Simulation summary

Ru(CH$_2$CHCHCH$_2$)(CO)$_3$ + O$_3$ + H$_2$ thermal ALD of Ru on an Ru(0001) substrate, reactants dosed in the order listed, doses: 10 Pa for 2 s then 100 Pa for 10 s then 100 Pa for 10 s, with 5 s purges by a mean-field microkinetic model on optB88-vdW//rev-vdW-DF2 (worse than guessing on published processes) (remark: this model missed its lab check; the precursor already loosens a ligand as it lands; the model has no sink for the precursor's carbon, so any that stays limits growth) -> lowest deposition temperature within the ALD window, scanned from 50 to 400 °C 225 °C
AB-type thermal ALD process for Ir on Ir(111) (A = Ir(C$_2$H$_4$)$_2$(acac), B = O$_2$), doses: 10 Pa for 2 s then 100 Pa for 10 s, with 5 s purges, acac: acetylacetonate by a mean-field microkinetic model on rev-vdW-DF2 (worse than guessing on published processes) (remark: this model missed its lab check; the model has no sink for the precursor's carbon, so any that stays limits growth; rests on which adsorbates are assumed to crowd each other; the precursor may go on decomposing, so the real window may end far lower; the film may be impure) -> lowest deposition temperature within the ALD window, scanned from 50 to 400 °C 200 °C
two-step rhodium thermal ALD on a Rh(111) substrate with a Rh(hfacac)(CO)$_2$–H$_2$O$_2$ pulse sequence, doses: 10 Pa for 2 s then 100 Pa for 10 s, with 5 s purges, hfac: hexafluoroacetylacetonate by a mean-field microkinetic model on RPBE//rev-vdW-DF2 (worse than guessing on published processes) (remark: this model missed its lab check; depends on steps whose barriers are unknown; the model has no sink for the precursor's carbon, so any that stays limits growth) -> lowest deposition temperature within the ALD window, scanned from 50 to 400 °C 250 °C
MoF$_6$ + CH$_3$CH$_2$I + H$_2$ thermal ALD of Mo on an Mo(110) substrate, reactants dosed in the order listed, doses: 10 Pa for 2 s then 100 Pa for 10 s then 100 Pa for 10 s, with 5 s purges by a mean-field microkinetic model on r2SCAN+rVV10//rev-vdW-DF2 (worse than guessing on published processes) (remark: this model missed its lab check) -> lowest deposition temperature within the ALD window, scanned from 50 to 400 °C 300 °C, top of the ALD temperature window over a 50 to 400 °C sweep 400 °C